First-principles data

crystal & case & functional & remark & initial-state O 1s binding energy relative to the average for oxygen in the defect-free film [eV] & defect-induced initial-state shift in the O 1s binding energy of the same atom [eV] \\
\hline
amorphous form of InGaZnO₄ & O atom (bonded to 1 In, 1 Ga and 1 Zn; 2.77 Å from the defect) at an O vacancy holding one H (charge -1; as H on metal; the missing O was bonded to 3 In and 1 Zn; nearest metals Zn at 1.6 Å, In at 1.9 Å, In at 2.4 Å, In at 2.4 Å and Ga at 3.5 Å) & r²SCAN & not checked against measurements; a learned potential made the glass; metals trap two of the electrons, and in HSE06 such forms are almost never as stable as charge +1; without the cell's charged background, about 0.2 eV higher per unit of positive charge; with the core hole its sign may differ & 0.02 & 0.10 \\